Simulation summary

AlCl2F adsorbed on the Al-terminated Al3Ta(110) surface by detailed balance with unit sticking on optB88-vdW//rev-vdW-DF2 (remark: the same calculation in rev-vdW-DF2 missed its lab check on binding energies) => desorption rate constant at 200 °C, log10(k/s⁻¹) -7.6, desorption rate constant at 300 °C, log10(k/s⁻¹) -3.3, desorption rate constant at 400 °C, log10(k/s⁻¹) -0.3
MoOCl4 adsorbed on Si-terminated Mo3Si(110) by detailed balance with unit sticking on optB88-vdW//rev-vdW-DF2 (remark: the same calculation in rev-vdW-DF2 missed its lab check on binding energies) => desorption rate constant at 200 °C, log10(k/s⁻¹) -18.3, desorption rate constant at 300 °C, log10(k/s⁻¹) -12.0, desorption rate constant at 400 °C, log10(k/s⁻¹) -7.6
HMe-amd adsorbed on Si-terminated MnP-type RhSi(011) (axes b < a < c), HMe-amd: N,N'-dimethylacetamidine by detailed balance with unit sticking on RPBE//rev-vdW-DF2 (remark: the same calculation in rev-vdW-DF2 missed its lab check on binding energies) => desorption rate constant at 200 °C, log10(k/s⁻¹) 7.5, desorption rate constant at 300 °C, log10(k/s⁻¹) 9.2, desorption rate constant at 400 °C, log10(k/s⁻¹) 10.4
adsorbed [Al(CH3CH(CH2)CH3)2(acac)] on the aluminum/cobalt-terminated (110) surface of CoAl, acac: acetylacetonate by detailed balance with unit sticking on r²SCAN+rVV10//rev-vdW-DF2 (remark: the same calculation in rev-vdW-DF2 missed its lab check on binding energies; the slab's lower magnetic state isn't used) => desorption rate constant at 200 °C, log10(k/s⁻¹) -3.6, desorption rate constant at 300 °C, log10(k/s⁻¹) 0.9, desorption rate constant at 400 °C, log10(k/s⁻¹) 4.0